At the r2SCAN ΔSCF on r2SCAN+rVV10 geometries level, a surface Ga atom (bonded to 3 As, and to F of the adsorbate; 2.4 Å below the adsorbate-free surface's top heavy atom) beside reacted ClF3 (split into Cl (on As), F (on As) and 2 × F (on Ga)) on clean GaAs(110) slab (coverage 0.74 × 10¹⁴ cm⁻²) (remark: its lab check passed, but had no case like this; other products may be lower) shows a Ga 2p3/2 BE shift from the substrate signal of 0.50 eV, an initial-state part of BE(Ga 2p3/2) − BE(substrate Ga 2p3/2) of 0.15 eV and a final-state component of the Ga 2p3/2 CLS (referenced to the substrate line) of 0.35 eV.